DFT results

Task: estimate the r²SCAN + T-matrix and Boltzmann transport result for V on C's site in 3C-SiC [F-43m] (charge +1, 2 unpaired electrons, V relaxed off the site, like an interstitial beside a vacancy, no free-carrier scattering, 1e20 defects/cm³) (remark: this method missed its lab check on dopants that give free carriers; leaves out scattering by the defect's spin or reorientation).
Answer: mean phonon-defect scattering rate from the mass change alone (2 THz) 0.14 ns⁻¹, mean phonon-defect scattering rate from the mass change alone (3 THz) 0.82 ns⁻¹, mean phonon-defect scattering rate from the mass change alone (4 THz) 3.4 ns⁻¹, mean phonon-defect scattering rate from the mass change alone (6 THz) 40 ns⁻¹, mean phonon-defect scattering rate from the mass change alone (8 THz) 110 ns⁻¹ and mean phonon-defect scattering rate from the mass change alone (12 THz) 41 ns⁻¹

Q: What does HSE06 (partly with r²SCAN force constants) + T-matrix and Boltzmann transport give for a substitutional P impurity at the O site in alpha-gallia (charge state +5, off-site P (interstitial–vacancy-like), free-carrier scattering neglected, defect concentration 1×10²⁰ cm⁻³) (remark: the same calculation in r2SCAN missed its lab check on dopants that give free carriers)?
A: The mean phonon-defect scattering rate from the mass change alone (1.5 THz) is 0.010 ns⁻¹, the mean phonon-defect scattering rate from the mass change alone (2 THz) is 0.032 ns⁻¹, the mean phonon-defect scattering rate from the mass change alone (3 THz) is 0.16 ns⁻¹, the mean phonon-defect scattering rate from the mass change alone (4 THz) is 0.34 ns⁻¹, the mean phonon-defect scattering rate from the mass change alone (6 THz) is 0.40 ns⁻¹ and the mean phonon-defect scattering rate from the mass change alone (8 THz) is 13 ns⁻¹.